We ran HSE on RbAu (#221) and found that its calculated direct band gap is 1.62 eV.
When Ta₅Zn (#11) is calculated with r²SCAN, the ρ_calc is 15.41 g/cc, the formation energy with respect to competing phases is 82 meV atom⁻¹, the cohesive energy is 6.85 eV/atom and the N(E_F) is 0.93 per eV per atom.
We ran r2SCAN+rVV10 on Sc₃Ge₆SbTe₁₂ (1 0 0) (#2) (remark: may be polar) and found that its E_surf is 0.37 J m-2.
When Ca₄PBr₅ (#12) is calculated with r2SCAN+rVV10, the ρ_calc is 3.28 g/cc, the formation energy with respect to competing phases is 3 meV atom⁻¹ and the cohesive energy is 4.11 eV/atom.
When Mg₁₅Be₃Al₂ (#187) is calculated with r²SCAN, the cell volume per atom is 19.8 Å³/atom.
We ran r2SCAN+rVV10 on BiMg₃I₃ (#214) and found that its ρ_calc is 5.06 g/cc, its formation energy with respect to competing phases is 83 meV atom⁻¹ and its cohesive energy is 2.58 eV/atom.
When Cu2ZnSnSeS3 (P1) is calculated with r²SCAN, the formation enthalpy is -0.55 eV/atom.
We ran HSEsol on Zn₂₉GeTe₂₄S₆ (#5) and found that its formation enthalpy is -0.60 eV/atom.
When RbNaDy2O4 (P63mc) is calculated with r²SCAN, the ρ_calc is 6.65 g/cc and the formation energy with respect to competing phases is 36 meV atom⁻¹.
We ran r²SCAN on FeNi₁₁Ga₂Al₂ (#123) and found that its formation enthalpy is -0.34 eV/atom.
When MgVO₂ (#83) is calculated with HSE, the calculated direct band gap is 2.89 eV, the ρ_calc is 4.62 g/cc and the formation energy with respect to competing phases is 7 meV atom⁻¹.
We ran r2SCAN (on a learned potential's structures, which DFT didn't relax again where its forces were small, with any size correction from that potential's own relaxations) on Nd₂SiO₅ (#15) (ion: Cu, by: interstitial, directions: 1) and found that its copper interstitial migration energy along the most favorable pathway is 0.76 eV.
When Mn₄Ni₉Cd₈ (#83) is calculated with r²SCAN, the largest atom-resolved magnetic moment is 3.63 μB, the magnetic polarization J is 0.67 T, the abs((N_↑ − N_↓)/(N_↑ + N_↓)) at E_F is 18 % and the energy gain of the FM state over the most stable alternative spin configuration is 4.6 meV per magnetic atom.
We ran r²SCAN on KSr₂La₂BiCu₃O₁₀ (#2) and found that its area-averaged γ of the equilibrium crystal shape (ECS) is 0.30 J m-2, its percentage of total facet area from the dominant form in the equilibrium morphology is 78 %, its degree of flatness of the equilibrium particle shape is 6.22, its elongation of the crystal's equilibrium form is 1.23, its sphericity of the equilibrium crystal shape is 0.52 and its formation energy of a 5 nm nanoparticle is -2.102 eV/atom.
We ran r²SCAN on Cu₃In(BO₃)₂ (011̄5) (#148) and found that its E_surf is 0.68 J m-2.
We ran HSE on KBa8Cu8P8 (P-3m1) and found that its calculated band gap E_g is 0.00 eV.